DFT results

According to transition-state theory on optB88-vdW//r2SCAN+rVV10 (no better than guessing on published processes), the initial uptake of HfCl4 after the inhibitor aniline (100 Pa; a layer with a one-molecule gap in each cell wherever it stays) on bare NiAl(110) versus amorphous SiO2 with 4.1 OH per nm² (precursor at 10 Pa) (remark: r2SCAN+rVV10 missed its lab check on sticking probabilities; first steps on ideal surfaces, not a film's selectivity; one patch of a glass that a learned potential made; the limits are for a further step that takes 1 s or no time; the slab has a lower form; this approach missed its lab check on selectivity; uptake on NiAl(110) is rough) has a lower limit of log10 of the uptake rate on NiAl(110) over that on SiO2 at 150 °C of -10.8, a lower limit of log10 of the uptake rate on NiAl(110) over that on SiO2 at 250 °C of -7.6, a lower limit of log10 of the uptake rate on NiAl(110) over that on SiO2 at 350 °C of -8.9, an upper bound on log10(r_NiAl(110)/r_SiO2) at 150 °C of -1.1, an upper bound on log10(r_NiAl(110)/r_SiO2) at 250 °C of 0.0 and an upper bound on log10(r_NiAl(110)/r_SiO2) at 350 °C of 0.1.